{"formula": "Ba4Bi2O9", "sg": "No. 2", "xc": "r²SCAN", "average QTAIM charge of Ba [e]": 1.59, "average QTAIM charge of Bi [e]": 2.51, "average QTAIM charge of O [e]": -1.27}
{"formula": "Cs2SrMgF6", "sg": "P4/mmm", "xc": "r²SCAN", "average QTAIM charge of Cs [e]": 0.91, "average QTAIM charge of Sr [e]": 1.69, "average QTAIM charge of Mg [e]": 1.80, "average QTAIM charge of F [e]": -0.88}
{"formula": "MgGa3Al2", "sg": "Cmmm", "xc": "r²SCAN", "average QTAIM charge of Mg [e]": 1.57, "average QTAIM charge of Ga [e]": -0.79, "average QTAIM charge of Al [e]": 0.41}
{"formula": "Ba2CuRhO6", "sg": "C2/m", "xc": "r²SCAN", "average QTAIM charge of Ba [e]": 1.62, "average QTAIM charge of Cu [e]": 1.33, "average QTAIM charge of Rh [e]": 1.81, "average QTAIM charge of O [e]": -1.06}
{"formula": "LiGdSe2", "sg": "No. 166", "xc": "r²SCAN", "average QTAIM charge of Li [e]": 0.91, "average QTAIM charge of Gd [e]": 1.86, "average QTAIM charge of Se [e]": -1.38}
{"formula": "C6H14Cl2N8Sn", "sg": "No. 14", "xc": "r²SCAN+rVV10", "average QTAIM charge of Sn [e]": 1.92, "average QTAIM charge of C [e]": 0.58, "average QTAIM charge of N [e]": -0.84, "average QTAIM charge of H [e]": 0.20, "average QTAIM charge of Cl [e]": -0.72}
{"formula": "WRh2Pt", "sg": "No. 38", "xc": "r²SCAN", "average QTAIM charge of W [e]": 1.22, "average QTAIM charge of Rh [e]": -0.29, "average QTAIM charge of Pt [e]": -0.64}
{"formula": "HfTaNb14", "sg": "No. 65", "xc": "r²SCAN", "average QTAIM charge of Hf [e]": 0.76, "average QTAIM charge of Ta [e]": -0.27, "average QTAIM charge of Nb [e]": -0.03}